crystal  symmetry  system  functional  result
WMoIrCu  Pmm2  +2% uniaxial strain along [010], other dimensions held  r²SCAN  density of states within about 0.2 eV of the Fermi level 0.650 states/eV per atom; mean Fermi velocity 4.216 10⁵ m/s; energy relative to the unstrained cell 9.048 meV/atom; uniaxial stress, positive in tension 9.965 GPa
ordered Mo0.375W0.625  Im-3m  using the Nb3W5 cell parameters  r²SCAN  density of states within about 0.2 eV of the Fermi level 0.483 states/eV per atom